formula  case  method  d(N_ads–Rh_surf), shortest [Å]
incoming N atom adsorbed on Rh(111) with 4.0 NH per nm² already on the surface  in-plane cell area 1.01 nm²  rev-vdW-DF2  1.90